DFT results

## Ti₂Pd₂Ni₂InAl (P4̄m2), point defect Ag_Pd, on 1 of 8 sublattice sites
vdW-DF-cx results
remark: doubtful: it includes the strain energy of another functional's geometry
energy of substitution: 1.36 eV

## YSc7 (Fm-3m), Zr substituting for Y, 1 in 4
DFT-PBEsol results
energy of substitution: -0.23 eV

## indium gallium aluminum selenide (In₄Ga₃AlSe₈) (P4̄2m), point defect Zn_In, on 1 of 8 sublattice sites
DFT-r2SCAN results
energy of substitution: 0.80 eV

## Cs₂Al₂As₂O₉ (P1̄), point defect P_As, on 1 of 8 sublattice sites
PET-OMat-S (machine-learned potential) results
remark: doubtful: the cell isn't fully relaxed
energy of substitution: -4.00 eV

## ZrCu7Al5 (Cm), Cd substituting for Al (next to 5 Al, 8 Cu and 1 Zr), 1 in 10
DFT-PBEsol results
energy of substitution: 0.95 eV

## zinc(II) sulfide (P3m1), point defect As_Zn (site 1 of 8), on 1 of 24 sublattice sites
r²SCAN+rVV10 results
remark: doubtful: it includes the strain energy of another functional's geometry
energy of substitution: 4.33 eV

## calcium copper fluoride (CaCuF₅) (C2/c), point defect Na_Ca, on 1 of 4 sublattice sites
WC results
remark: not the ground state; doubtful: it includes the strain energy of another functional's geometry
energy of substitution: 6.21 eV

## scandium indium selenide (Sc₂InSe) (R3̄m), point defect Sn_In, on 1 of 7 sublattice sites
PET-OMat-S (machine-learned potential) results
energy of substitution: -0.45 eV